First-principles data

With transition-state theory on rev-vdW-DF2//r2SCAN+rVV10 (no better than guessing on published processes), we obtain for the initial uptake of MoCl5 after the inhibitor acetylacetone (enol) (100 Pa; a full layer wherever it stays) on bare Mo(110) versus β-Si3N4(0001) with 6.0 OH and 6.0 NH per nm² (precursor at 10 Pa) (remark: this method missed its lab check on sticking probabilities; first steps on ideal surfaces, not a film's selectivity; the limits are for a further step that takes 1 s or no time; the slab has a lower form; this approach missed its lab check on selectivity; uptake on Mo(110) is rough; uptake on hydroxylated Si3N4 may be too high) a lower limit of log10 of the uptake rate on Mo(110) over that on hydroxylated Si3N4 (250 °C) of -1.5, a lower limit of log10 of the uptake rate on Mo(110) over that on hydroxylated Si3N4 (400 °C) of -4.2, a lower limit of log10 of the uptake rate on Mo(110) over that on hydroxylated Si3N4 (550 °C) of -5.9, a upper limit of log10 of the uptake rate on Mo(110) over that on hydroxylated Si3N4 (250 °C) of 6.5, a upper limit of log10 of the uptake rate on Mo(110) over that on hydroxylated Si3N4 (400 °C) of 2.3 and a upper limit of log10 of the uptake rate on Mo(110) over that on hydroxylated Si3N4 (550 °C) of 1.8.